r2SCAN meta-GGA run on trigonal Ga2InSbAs2 (11-20) (space group P3m1), 6.4 Å film finished: theoretical band gap = 0.6 eV
SevenNet-l3i5 (machine-learned potential) run on orthorhombic NiPdCoFe3 (010) (space group Amm2), 3.6 Å film finished: surface energy = 1.6 J/m2
DFT (PBEsol) run on rhombohedral SnCdSb2 (space group R3m), V_Sb[0] (next to 1 Cd and 3 Sn), 28-atom cell, from the pure elements finished: energy of formation = 1.3 eV
DFT-LDA run on triclinic Al4Mg (010) (space group P-1), 9.4 Å film finished: theoretical band gap = 0.0 eV
DFT-LDA run on orthorhombic NbTaAsP (space group Imm2) finished: density of states N(E) averaged over approximately EF ± 0.2 eV = 0.150 states/eV per atom, average Fermi velocity = 3.439 10⁵ m/s
r2SCAN meta-GGA run on cubic Ac (actinium) (space group Fm-3m), (110)-oriented surface, 11.7 Å film finished: surface energy = 0.7 J/m2
DFT-LDA run on 1T-titanium diselenide, nanosheet, 3 layers finished: density of states N(E) averaged over approximately EF ± 0.2 eV = 0.294 states/eV per atom
r2SCAN+SOC run on Hg9Zn9P2S16 (space group Cm), close pair (remark: doubtful: it includes the strain energy of another functional's geometry) finished: pair interaction energy (negative = attractive) = 0.299 eV
r2SCAN meta-GGA run on TiSi2O6 (space group C2) finished: lattice parameter along the a axis = 9.309 Å, lattice parameter b = 4.909 Å, lattice parameter c = 5.630 Å, density ρ = 2.583 g cm⁻³, mean nearest-neighbor separation = 1.639 Å, conventional unit cell angle β = 91.03 °
DFT (PBEsol) run on tetragonal zirconia (100), 9.0 Å film finished: ionization potential = 5.2 eV
DFT-LDA run on orthorhombic Ni3Ta (space group Pmmn) finished: density of states N(E) averaged over approximately EF ± 0.2 eV = 0.638 states/eV per atom
HSE06@PBE run on monoclinic ZrNF (zirconium nitride fluoride) (space group P21/c), (001)-oriented surface, 7.9 Å film finished: theoretical min. direct gap = 2.393 eV
DFT-LDA run on FeAg (space group P4/mmm) finished: density of states N(E) averaged over approximately EF ± 0.4 eV = 0.933 states/eV per atom, spin polarization ratio near the Fermi energy = -67.78 %, largest on-site spin moment = 2.816 Bohr magnetons
DFT (PBEsol) run on CrF3 (space group R-3c) finished: largest on-site spin moment = 2.364 Bohr magnetons [lab value: ordered moment 3 μB (rhombohedral VF3 type, for Cr, neutron diffraction)]
DFT (PBEsol) run on R8 Si (space group R-3), (11-20) surface, 16.4 Å film, hydrogen-capped finished: surface energy γ relative to the bulk crystal and gas-phase H2 = 0.176 J/m2
r2SCAN meta-GGA run on trigonal LiSbTe2 (space group P-3m1), V_Te[0], 36-atom cell finished: theoretical maximum gap around the Fermi energy = 0.724 eV, theoretical E_gap (HOMO-LUMO) = 0.724 eV
RPBE run on orthorhombic SnWO4 (100) (space group Cmmm), 13.6 Å film finished: E_vac − EF = 5.8 eV
DFT (PBE) run on monoclinic LaAu3SiAl (space group P2/m) finished: volume = 20 Å^3/atom
DFT (PBEsol) run on tetragonal Sr2NiWO6 (strontium nickel tungstate) (space group I4/m), N_O (6-fold site), 1 in 18 (remark: doubtful) finished: substitutional energy = 3.9 eV
DFT (PBE) run on monoclinic ordered PdTe0.5Se1.5 (space group Pc), V_Pd[0] (next to 4 Se and 2 Te), 24-atom cell, from the pure elements (remark: doubtful: it includes the strain energy of another functional's geometry) finished: energy of formation = 0.6 eV
DFT-LDA run on tetragonal TaSiAs (100) (space group P4/nmm), 7.0 Å film (remark: doubtful: it includes the strain energy of another functional's geometry) finished: surface energy = 2.3 J/m2
DFT (PBEsol) run on Cd2ZnTe3 (space group Imm2), (010) surface, 20.2 Å film finished: ionization potential = 5.1 eV
DFT (PBE) run on rhombohedral InAlSc2O6 (space group R3) finished: isotropic aggregate VP = 7.666 km s⁻¹, isotropic aggregate VS = 4.046 km s⁻¹, Debye temperature from elastic constants = 598.0 K
r2SCAN+D3(BJ)-ATM run on tetragonal Na2KAsO4 (100) (space group I-42m), 5.7 Å film finished: EA = 2.2 eV